## amorphous InGaZnO4 with a low mass density of 4.75 g cm⁻³, O atom (bonded to 1 In and 2 Ga; 3.72 Å from the defect) at an O vacancy (charge +2; the missing O was bonded to 1 In, 1 Ga and 1 Zn; nearest metals Zn at 2.3 Å, In at 3.3 Å, Ga at 3.3 Å and In at 3.6 Å)
HSE06 on r²SCAN geometries results
remark: such values missed their lab check; a learned potential made the glass
¹⁷O quadrupolar coupling constant C_Q: 5.64 MHz

## bare Pt(111), one impact of a neutral 14.3 eV Xe atom, incident at 45° from the normal, on a line that passes 1.40 Å from Pt at the top and 1.12 Å from Pt at the top, slab at 0 K, depths below the host's highest atom, negative above it
r²SCAN molecular dynamics results
remark: one trajectory, not a mean
increase in potential energy at t = 1.3 fs: -0.06 eV
increase in potential energy at t = 16.5 fs: -0.10 eV
increase in potential energy at t = 30.6 fs: -0.11 eV
increase in potential energy at t = 44.8 fs: 0.02 eV
increase in potential energy at t = 59 fs: 0.51 eV
increase in potential energy at t = 73.7 fs: 1.89 eV

## bare Mo(110) surface, surface Mo atom (bonded to 10 Mo, and to N of the adsorbate; 0.1 Å above the adsorbate-free surface's top heavy atom; one of 3 alike) beside reacted Ta(NMe2)5 (split into C8H24N4Ta (on Mo) and C2H6N (on Mo)), surface concentration Γ = 0.89 nm⁻²
PBEsol ΔSCF on r²SCAN+rVV10 geometries results
remark: its lab check passed, but had no case like this; other products may be lower
Mo 3d5/2 core-level binding energy relative to EF (calibrated against one experimental peak): 227.72 eV
Mo 3d5/2 chemical shift referenced to the substrate's own Mo 3d5/2 line: -0.18 eV

## Me2S adsorbed on α-cristobalite SiO2(101) with 4.9 single silanols per nm², coverage 0.61 per nm², intact
r²SCAN+rVV10 results
net QTAIM charge of the adsorbate: 0.07 e
adsorption-induced vacuum level shift: -0.07 eV

## cubic Sc2O3, chlorine in an interstitial position (Cl_{i})
HSE06 results
remark: a lower state may be missing; the host's gap may be too narrow; this method missed its lab check
transition level (3+/+) above Ev: 0.92 eV
transition level (3+/+) below Ec: 4.79 eV
transition level (+/-) above Ev: 1.90 eV
transition level (+/-) below Ec: 3.82 eV

## 1,5-cyclooctadiene (cod) adlayer on Ru(0001), 1.59 nm² cell, cod: 1,5-cyclooctadiene
RPBE//rev-vdW-DF2 results
remark: not checked against measurements; lies above a mixture of thinner and denser layers in rev-vdW-DF2
average adsorption energy per adsorbate at a coverage of 2.5 nm⁻² (negative if bound): 0.32 eV

## unsupported (100) nanosheet comprising 6 cationic layers of m-Hf0.5Zr0.5O2 (P21/c), Hf and Zr on alternating planes, each surface covered with 3 H2O per 27 Å² cell
HSE06 on r²SCAN+rVV10 geometries results
remark: not checked against measurements; some molecules are loosely bound and turn easily; sensitive to the arrangement of H; the k-mesh can miss a band edge
electron affinity E_vac − EC (bulk EC, avg. of both faces): 1.95 eV

## gaseous Co(NH2)2, name: diamidocobalt
ωB97M-V without VV10//ωB97X-D3(BJ) results
remark: not checked against measurements
mean static electronic polarizability volume α′: 7.57 Å3

## initially uncovered monoclinic-phase HfO2 (-111) facet following adsorption of 1.5 HF per square nanometre, 1.31 nm^2 surface supercell
r²SCAN+rVV10 results
remark: from a provisional projection
initial mean ICOHP of intact O–Hf backbonds, surface O later bonded to 1 added H: -7.00 eV
bond-averaged ICOHP for intact back bonds from surface O with 1 added H to neighboring Hf, after modification: -4.23 eV

## cassiterite (SnO2), gadolinium incorporated on the tin sublattice (Gd_{Sn})
DD-RSH-CAM results
remark: a lower state may be missing; the carriers may be the host's own; a charge may not be stable; the host's gap may be too wide; this method missed its lab check; 4f levels left out
donor level (+/0) above Ev: 0.90 eV
donor level (+/0) below Ec: 3.24 eV

## non-crystalline In–Ga–Zn oxide with [In]:[Ga]:[Zn] = 1:3:2, Zn atom (bonded to 4 O; 3.42 Å from the defect) at interstitial H (charge -1; as H on metal; nearest metals Zn at 1.8 Å, In at 1.9 Å, Ga at 2.7 Å, In at 3.2 Å and Ga at 3.2 Å)
r2SCAN results
remark: such values missed their lab check; a learned potential made the glass; usually not the lowest form at this charge
⁶⁷Zn quadrupole coupling C_Q (eQV_zz/h): -22.8 MHz
asymmetry parameter η of the electric field gradient tensor: 0.21

## pristine W(110), reaction MoCl5 → MoCl4* + Cl* at a full inhibitor layer of C6H6 (bound by C6H6 → C6H5* + ½ H2; 2.7 per nm²), 1.48 nm² supercell, gas pressure 10 Pa
transition-state theory on rev-vdW-DF2//r²SCAN+rVV10 results
remark: not checked against measurements; each molecule is taken to wait as the bound ion; from a constrained structure, not a true saddle; the adsorbed precursor is ionized, so this holds only at about one per cell; the inhibitors move aside, over an unknown barrier; the product can fall back, so it assumes a further step that takes 1 s; the rate leaves out the wait in a deeper state, so may be far too fast; the top may be a constrained point on the way into the layer; with estimated vibrations
log10 of the net turnover frequency in s⁻¹ at 250 °C, neglecting competing reactions: -0.7
log10 of the net turnover frequency in s⁻¹ at 400 °C, neglecting competing reactions: -0.9
log10 of the net turnover frequency in s⁻¹ at 550 °C, neglecting competing reactions: -3.1

## SiH4 on a Si(100)-(2×1) slab whose dimers each hold one NH2 and one H, with all NH2 on the same side of the row, not dissociated, surface concentration 0.85E14 cm-2
r²SCAN+rVV10 results
smallest interatomic distance between non-bonded adsorbate Si and surface H atoms: 2.90 Å
largest Δr(Si–H) upon adsorption: 0.004 Å

## an antiparallel bilayer of HfSe2 sliding from AbC AcB to AbC BaC stacking, under a vertical pressure of 4 GPa, sites lettered from the bottom, anions in capitals
HSE06-D3(BJ) on r²SCAN+rVV10 geometries results
remark: not checked against measurements
change in electrostatic potential difference across the slab (vacuum above minus vacuum below): -148.5 mV
2D switchable OOP polarization (half the absolute change in dipole moment per area): 0.657 pC/m

## gas-phase reaction Cu2Cl2 → 2 CuCl
rev-vdW-DF2//PBE0-D3(BJ) results
remark: not checked against measurements
dissociation enthalpy (T = 298 K): 191.8 kJ mol⁻¹

## non-crystalline In–Ga–Zn oxide with [In]:[Ga]:[Zn] = 5:1:3, O atom (bonded to 3 In and 1 Zn; 3.70 Å from the defect) at interstitial H (charge +1; as a hydroxyl; nearest metals In at 2.3 Å, In at 2.5 Å, In at 2.6 Å, Ga at 2.6 Å and In at 3.2 Å)
r2SCAN results
remark: such values missed their lab check; a learned potential made the glass
¹⁷O quadrupolar coupling constant C_Q: 1.71 MHz
asymmetry parameter η of the electric field gradient tensor: 0.37